Task: estimate the r2SCAN meta-GGA result for rhombohedral MgCo4Ga3 in R-3m.
Answer: cell parameter a 4.054 Å, cell length c 19.86 Å, theoretical density 8.271 g cm⁻³ and ⟨dNN⟩ 2.444 Å

Q: What does r²SCAN+D3(BJ) give for orthorhombic PtBr2I2 in Cmmm?
A: The cell parameter a is 8.310 Å, the cell parameter along the b axis is 9.100 Å, the cell length c is 3.971 Å, the theoretical density is 6.732 g cm⁻³ and the ⟨dNN⟩ is 2.570 Å.

Task: estimate the r2SCAN meta-GGA result for Y2BiO2 in I4/mmm (at 2.5 GPa).
Answer: cell parameter a 3.836 Å, cell length c 13.29 Å, theoretical density 7.108 g cm⁻³, ⟨dNN⟩ 2.471 Å, shortest center-to-vertex distance in the O coordination polyhedron 2.212 Å and d_max from O to its first coordination shell 2.212 Å
As measured, Y2BiO2 (ThCr2Si2 type, I4/mmm) at ambient pressure has a = 3.873, c = 13.236 Å (polycrystal, nominal O content x = 1.1, reductive, powder XRD Rietveld).

Task: estimate the r2SCAN meta-GGA result for orthorhombic ordered La2Ni2GeAs0.5P0.5 in Imm2 (+1.6% strain applied along the [010] axis).
Answer: cell parameter a 4.089 Å, cell parameter along the b axis 17.07 Å, cell length c 7.109 Å, theoretical density 6.970 g cm⁻³, ⟨dNN⟩ 2.602 Å and shortest center-to-vertex distance in the P coordination polyhedron 2.284 Å